[hybrid DFT (HSE06)] WO3 (space group P21/c), Pt on W's site: E_ZPL (electron capture, initial charge -1) = 1.64 eV, relaxation energy for electron capture in charge state -1 = 1.36 eV, average phonon energy for electron capture in charge state -1 = 50 meV, lower bound on the HR factor for electron capture at charge -1 = 27.3, classical barrier for nonradiative electron capture in the -1 charge state = 0.01 eV
[DD-RSH-CAM] cubic InAl3As4 (space group P-43m), Pd_i, an ordered alloy (remark: a lower state may be missing; this method missed its lab check on levels): E_ZPL (electron capture, initial charge +1) = 2.08 eV, relaxation energy for electron capture in charge state +1 = 0.24 eV, E_em (radiative e⁻ capture, initial charge +1) = 1.85 eV, emission FWHM at room temperature for electron capture in charge state +1 = 0.27 eV
[hybrid DFT (HSE06)] B-Nb2O5 (space group C2/c), Sr on Nb's site (remark: a charge may not be stable): E_ZPL (electron capture, initial charge 0) = 2.37 eV, relaxation energy for electron capture in charge state 0 = 1.33 eV, average phonon energy for electron capture in charge state 0 = 86 meV, lower bound on the HR factor for electron capture at charge 0 = 15.6, classical barrier for nonradiative electron capture in the 0 charge state = 0.20 eV, E_em (radiative e⁻ capture, initial charge 0) = 1.04 eV
[DD-RSH-CAM] YAG (Y3Al5O12) (space group Ia-3d), Bi_Y (remark: a charge may not be stable): E_ZPL (electron capture, initial charge +1) = 5.60 eV, relaxation energy for electron capture in charge state +1 = 1.09 eV, average phonon energy for electron capture in charge state +1 = 77 meV, lower bound on the HR factor for electron capture at charge +1 = 14.1, classical barrier for nonradiative electron capture in the +1 charge state = 4.69 eV, E_em (radiative e⁻ capture, initial charge +1) = 4.51 eV
[r²SCAN+rVV10 with HSE06 band edges] Ge4SeS3 (space group P-1), Ga on Ge's site, an ordered alloy, on the 2i site with 3 S neighbours at a mean 2.44 Å (remark: this method missed its lab check on levels): E_ZPL (electron capture, initial charge 0) = 1.08 eV, relaxation energy for electron capture in charge state 0 = 0.30 eV, average phonon energy for electron capture in charge state 0 = 27 meV, lower bound on the HR factor for electron capture at charge 0 = 11.2, classical barrier for nonradiative electron capture in the 0 charge state = 0.50 eV, emission FWHM at room temperature for electron capture in charge state 0 = 0.31 eV
[hybrid DFT (HSE06)] HfZrO4 (space group P-1), Ag_Hf, an ordered alloy: 0–0 transition energy for hole capture starting from charge state -3 = 2.88 eV, relaxation energy for hole capture in charge state -3 = 1.09 eV, ⟨ħω⟩ (h⁺ capture, initial q = -3) = 58 meV, lower bound on the HR factor for hole capture at charge -3 = 18.8, classical barrier height E_b for nonradiative h⁺ capture at q = -3 = 0.74 eV, peak emission energy E_em for hole capture at charge -3 (if radiative) = 1.80 eV
[r²SCAN with HSE06 band edges] GaP, Re_Ga: 0–0 transition energy for hole capture starting from charge state -1 = 1.73 eV, relaxation energy for hole capture in charge state -1 = 0.17 eV, ⟨ħω⟩ (h⁺ capture, initial q = -1) = 31 meV, lower bound on the HR factor for hole capture at charge -1 = 5.3, classical barrier height E_b for nonradiative h⁺ capture at q = -1 = 3.69 eV, full width at half maximum of the emission band at room temperature for hole capture at charge -1 = 0.23 eV
[r²SCAN with HSE06 band edges] argutite (GeO2), W_Ge: E_ZPL (electron capture, initial charge +2) = 2.14 eV, relaxation energy for electron capture in charge state +2 = 0.77 eV, average phonon energy for electron capture in charge state +2 = 86 meV, lower bound on the HR factor for electron capture at charge +2 = 9.0, classical barrier for nonradiative electron capture in the +2 charge state = 0.61 eV, emission FWHM at room temperature for electron capture in charge state +2 = 0.63 eV
[DD-RSH-CAM] luzonite Ga3AlAs4 (space group P-43m), Mo on Ga's site, an ordered alloy: E_ZPL (electron capture, initial charge +1) = 1.05 eV, relaxation energy for electron capture in charge state +1 = 0.21 eV, average phonon energy for electron capture in charge state +1 = 23 meV, lower bound on the HR factor for electron capture at charge +1 = 9.1, classical barrier for nonradiative electron capture in the +1 charge state = 0.87 eV, E_em (radiative e⁻ capture, initial charge +1) = 0.85 eV
[hybrid DFT (HSE06)] c-BAs, K_B (remark: not converged with the cell's size): 0–0 transition energy for hole capture starting from charge state -1 = 0.94 eV
[hybrid DFT (HSE06)] zinc blende GeSi, K_Ge (remark: not converged with the cell's size): 0–0 transition energy for hole capture starting from charge state -1 = 0.70 eV, relaxation energy for hole capture in charge state -1 = 0.12 eV, ⟨ħω⟩ (h⁺ capture, initial q = -1) = 33 meV, lower bound on the HR factor for hole capture at charge -1 = 3.6, classical barrier height E_b for nonradiative h⁺ capture at q = -1 = 0.73 eV, peak emission energy E_em for hole capture at charge -1 (if radiative) = 0.58 eV
[DD-RSH-CAM] inverse spinel Zn2SnO4 (space group P4122), Sr_Zn, on the 4c site with 4 O neighbours at a mean 1.99 Å: E_ZPL (electron capture, initial charge +1) = 3.82 eV, relaxation energy for electron capture in charge state +1 = 1.07 eV, average phonon energy for electron capture in charge state +1 = 57 meV, lower bound on the HR factor for electron capture at charge +1 = 18.7, classical barrier for nonradiative electron capture in the +1 charge state = 1.77 eV, E_em (radiative e⁻ capture, initial charge +1) = 2.75 eV
[r²SCAN with HSE06 band edges + a polaron self-interaction correction] rhombohedral LaAlO3 (space group R-3c), B on La's site (remark: a lower state may be missing): E_ZPL (electron capture, initial charge +1) = 4.62 eV, relaxation energy for electron capture in charge state +1 = 1.08 eV, average phonon energy for electron capture in charge state +1 = 61 meV, lower bound on the HR factor for electron capture at charge +1 = 17.7, classical barrier for nonradiative electron capture in the +1 charge state = 2.92 eV, emission FWHM at room temperature for electron capture in charge state +1 = 0.66 eV
[hybrid DFT (HSE06)] ferroelectric LiNbO3 (space group R3c), Ir_Nb: 0–0 transition energy for hole capture starting from charge state -1 = 2.64 eV, relaxation energy for hole capture in charge state -1 = 0.87 eV, ⟨ħω⟩ (h⁺ capture, initial q = -1) = 86 meV, lower bound on the HR factor for hole capture at charge -1 = 10.1, classical barrier height E_b for nonradiative h⁺ capture at q = -1 = 0.90 eV, peak emission energy E_em for hole capture at charge -1 (if radiative) = 1.77 eV
[hybrid DFT (HSE06)] fluorite CaF2, Au_Ca: E_ZPL (electron capture, initial charge 0) = 5.19 eV, relaxation energy for electron capture in charge state 0 = 2.29 eV, average phonon energy for electron capture in charge state 0 = 48 meV, lower bound on the HR factor for electron capture at charge 0 = 47.6, classical barrier for nonradiative electron capture in the 0 charge state = 0.92 eV, E_em (radiative e⁻ capture, initial charge 0) = 2.90 eV
[hybrid DFT (HSE06)] InAl3P4 (space group P-43m), Ge on P's site, an ordered alloy (remark: not checked against measurements): E_ZPL (electron capture, initial charge 0) = 1.63 eV, relaxation energy for electron capture in charge state 0 = 0.34 eV, average phonon energy for electron capture in charge state 0 = 31 meV, lower bound on the HR factor for electron capture at charge 0 = 10.9, classical barrier for nonradiative electron capture in the 0 charge state = 1.24 eV, E_em (radiative e⁻ capture, initial charge 0) = 1.29 eV